DFT results

At the DFT (r2SCAN) level, Ce2CN2O2 (P-3m1) (on the lattice of Yb2CN2O2) shows a theoretical electronic band gap of 0.00 eV.